Simulation summary

Q: What does SevenNet-l3i5 (machine-learned potential) give for tetragonal Nb2CaSrO6 (P4/mmm) (remark: without LO-TO splitting)?
A: The highest Γ-point phonon frequency is 666 1/cm.